{"formula": "CaPdAlSi₂", "sg": "I4̄m2", "case": "+3.6% biaxial strain in the (100) plane", "xc": "optB88-vdW", "N(E) within ~0.2 eV of EF [states/eV per atom]": 0.225, "elastic strain energy [meV/atom]": 24.88, "direction-averaged in-plane stress σip (positive for tension) [GPa]": 6.013}
{"formula": "HfNb₃N₄", "sg": "I4/mmm", "xc": "r²SCAN+D3(BJ)", "N(E) within ~0.2 eV of EF [states/eV per atom]": 0.455}
{"formula": "PtRhB₂", "sg": "I4̄m2", "case": "at 1.5 GPa", "xc": "HSE", "N(E) within ~0.2 eV of EF [states/eV per atom]": 0.324, "avg. Fermi velocity vF [10⁵ m/s]": 6.781}
{"formula": "LaMnFeSi2", "sg": "I-4m2", "xc": "HSE03", "N(E) within ~0.2 eV of EF [states/eV per atom]": 0.344, "DOS spin polarization near EF [%]": -42.70, "maximum local spin moment [μ_B]": 4.059}
{"formula": "La₃As₂Se", "sg": "Immm", "xc": "LAK", "N(E) within ~0.2 eV of EF [states/eV per atom]": 0.300}
{"formula": "W₂CuRh", "sg": "Pmm2", "xc": "LDA", "N(E) within ~0.2 eV of EF [states/eV per atom]": 0.659, "avg. Fermi velocity vF [10⁵ m/s]": 4.253}
{"formula": "ZrV₄W", "sg": "F4̄3m", "case": "at 9 GPa", "xc": "optB88-vdW", "N(E) within ~0.2 eV of EF [states/eV per atom]": 1.367}
{"formula": "scandium digermanide", "sg": "Cmcm", "xc": "r²SCAN+D3(BJ)", "N(E) within ~0.2 eV of EF [states/eV per atom]": 0.368}
{"formula": "In4SnSb", "sg": "P4/mmm", "xc": "r²SCAN", "N(E) within ~0.2 eV of EF [states/eV per atom]": 0.494}
{"formula": "Fe₂CuAl₃", "sg": "P4/mmm", "xc": "TM", "N(E) within ~0.2 eV of EF [states/eV per atom]": 0.771, "DOS spin polarization near EF [%]": -14.91, "maximum local spin moment [μ_B]": 0.083}
{"formula": "B₅N₃As₂", "sg": "Imm2", "xc": "r²SCAN", "N(E) within ~0.2 eV of EF [states/eV per atom]": 0.025, "Voigt–Reuss–Hill shear modulus [GPa]": 178.5, "Young's modulus (Voigt–Reuss–Hill average) [GPa]": 419.6, "Poisson's ratio (Voigt–Reuss–Hill average)": 0.175, "longitudinal sound velocity vl (polycrystalline) [km s⁻¹]": 9.835, "isotropic aggregate VS [km s⁻¹]": 6.170}
{"formula": "Ru₃Pt", "sg": "Pm3̄m", "xc": "GGA-PBEsol", "N(E) within ~0.2 eV of EF [states/eV per atom]": 0.992, "avg. Fermi velocity vF [10⁵ m/s]": 6.145}
{"formula": "Al₂Rh", "sg": "C2/m", "xc": "HSE", "N(E) within ~0.2 eV of EF [states/eV per atom]": 0.353}
{"formula": "ZrCu₂Ga", "sg": "Fm3̄m", "case": "-2.25% uniaxial strain along [111]", "xc": "GGA-PBEsol", "N(E) within ~0.2 eV of EF [states/eV per atom]": 0.298, "avg. Fermi velocity vF [10⁵ m/s]": 7.383, "elastic strain energy [meV/atom]": 4.196, "stress along the uniaxial loading direction (positive for tension) [GPa]": -4.470}
{"formula": "WTi₃Si₂Ge₂", "sg": "Pmmm", "xc": "GGA-PBEsol", "N(E) within ~0.2 eV of EF [states/eV per atom]": 0.572, "Voigt–Reuss–Hill shear modulus [GPa]": 61.76, "Young's modulus (Voigt–Reuss–Hill average) [GPa]": 163.5, "Poisson's ratio (Voigt–Reuss–Hill average)": 0.324, "longitudinal sound velocity vl (polycrystalline) [km s⁻¹]": 5.657, "isotropic aggregate VS [km s⁻¹]": 2.889}
{"formula": "Cr5Cu", "sg": "Cmmm", "xc": "HSE", "N(E) within ~0.2 eV of EF [states/eV per atom]": 0.629}